Calculated properties

Within HSE06 ΔSCF on r2SCAN+rVV10 geometries, a surface O atom (bonded to Si, and to La of the adsorbate; level with the adsorbate-free surface's top heavy atom) beside the adsorbed product of the step O-La(C5H5)2* + O3 → O-La(C5H5)(C5H5O3)* (earlier: LaCp3 binds at O-H and loses Cp as CpH) on α-cristobalite SiO2(101) with 4.9 single silanols per nm² (coverage 0.61 per nm²) (remark: its lab check passed, but had no case like this; the product may have lower forms) is found to have an O 1s binding energy (referenced to the vacuum level of the adsorbate-free surface, calibrated to one measured line) of 535.62 eV and an O 1s chemical shift referenced to the substrate's own O 1s line of -2.33 eV. A surface O atom (bonded to 2 Zn, and to Sn of the adsorbate; 0.2 Å above the adsorbate-free surface's top heavy atom) beside the adsorbed product of the step O-H* + Sn(OMe)4 → O-Sn(OMe)3* + MeOH on hydroxylated wurtzite ZnO(0001) (5.6 bridging OH/nm²) (coverage 0.92 per nm²) was studied in r2SCAN ΔSCF on r2SCAN+rVV10 geometries (remark: its lab check passed, but had no case like this; the slab has an unscreened polarization field; the slab's own field lowers the top's lines by roughly 0.2 eV against the substrate's; the product may have lower forms), where its O 1s binding energy (referenced to the vacuum level of the adsorbate-free surface, calibrated to one measured line) equals 532.75 eV, its O 1s chemical shift referenced to the substrate's own O 1s line equals -0.53 eV and its initial-state component of the O 1s binding energy shift with respect to the substrate line equals -0.59 eV. Within HSE06 ΔSCF on r2SCAN+rVV10 geometries, a surface O atom (bonded to Hf, and to Hf of the adsorbate; accepting an H bond from O; level with the adsorbate-free surface's top heavy atom) beside the adsorbed product of the step O-Hf(C5H5)(NMe2)2* + O → O-Hf(C5H5)(NMe2)(NMeCH2)* + OH (earlier: HfCp(NMe2)3 binds at O-H and loses NMe2 as HNMe2) on OH-terminated m-HfO2(-111) (terminal OH: 2.3 nm⁻², bridging OH: 2.3 nm⁻²) (coverage 0.76 per nm²) (remark: its lab check passed, but had no case like this; the product may have lower forms) is found to have an O 1s binding energy (referenced to the vacuum level of the adsorbate-free surface, calibrated to one measured line) of 534.60 eV and an O 1s chemical shift referenced to the substrate's own O 1s line of -0.60 eV. A surface O atom (bonded to 2 Ga, and to Al of the adsorbate; level with the adsorbate-free surface's top heavy atom) beside reacted AlMe3 (split into C2H6Al (on Ga and O) and CH3 (on Ga)) on bare β-Ga2O3 (010) surface (coverage 0.73 per nm²) was studied in r2SCAN ΔSCF on r2SCAN+rVV10 geometries (remark: its lab check passed, but had no case like this; the surface is metastable, as it has a lower form; other products may be lower), where its O 1s binding energy (referenced to the vacuum level of the adsorbate-free surface, calibrated to one measured line) equals 536.83 eV, its O 1s chemical shift referenced to the substrate's own O 1s line equals 0.49 eV, its initial-state component of the O 1s binding energy shift with respect to the substrate line equals 0.30 eV and its relaxation contribution to the O 1s chemical shift with respect to the substrate peak equals 0.19 eV.